DFT results

A sheet of SnSSe (P63mc) (2 layers) was studied in PET-OMat-S+D3(BJ) (machine-learned potential), where its energy of cleavage equals 0.36 J/m^2.
Within DFT-LDA, a sheet of FeS (P4/nmm) (1 layer) is found to have an energy of cleavage of 0.27 J/m^2.
A two-dimensional crystal of monoclinic BiSbSeTe2 (C2/m) (1-layer) was studied in PBE+D3(BJ), where its energy of cleavage equals 0.43 J/m^2.
A two-dimensional crystal of rhombohedral gallium germanium telluride (GaGeTe) (R-3m) (1-layer) was studied in PBE+D3(BJ), where its energy of cleavage equals 0.33 J/m^2.
A two-dimensional crystal of trigonal germanium(IV) selenide (GeSe2) (P-3m1) (3 ML) was studied in PBE+D3(BJ), where its energy of cleavage equals 0.39 J/m^2.
A sheet of HfTiS4 (C2/c) (1 layer) was studied in PBE+D3(BJ), where its energy of cleavage equals 0.46 J/m^2.
A sheet of 1T-TaS2 (P-3m1) (1 layer) was studied in rev-vdW-DF2, where its energy of cleavage equals 0.43 J/m^2.
Within PBE+D3(BJ), a two-dimensional crystal of rhombohedral In2SeS (R3m) (3 ML) is found to have an energy of cleavage of 0.31 J/m^2.
Within rVV10, a sheet of α-GeSe (Pnma) (2 layers) is found to have an energy of cleavage of 0.51 J/m^2.
A two-dimensional crystal of monoclinic CdTiCl6 (C2) (1-layer) was studied in DFT-LDA, where its energy of cleavage equals 0.17 J/m^2.
Within PET-OMat-S+D3(BJ) (machine-learned potential), a two-dimensional crystal of rhombohedral InGaSeTe (R3m) (1-layer) is found to have an energy of cleavage of 0.32 J/m^2.
Within DFT-LDA, a two-dimensional crystal of rhombohedral Sb2SeTe2 (R3m) (1-layer) is found to have an energy of cleavage of 0.40 J/m^2.
Within PBE+D3(BJ), a two-dimensional crystal of monoclinic MoWS4 (C2/m) (3 ML) is found to have an energy of cleavage of 0.56 J/m^2.
A sheet of Sn2SSe (Amm2) (3 layers) was studied in r²SCAN+rVV10, where its energy of cleavage equals 0.52 J/m^2.
Within PBE+D3(BJ), a two-dimensional crystal of rhombohedral GaSbSe2Te (R3m) (1-layer) is found to have an energy of cleavage of 0.41 J/m^2.
A two-dimensional crystal of romarchite (tin(II) oxide) (1-layer) was studied in PBE+D3, where its energy of cleavage equals 0.42 J/m^2.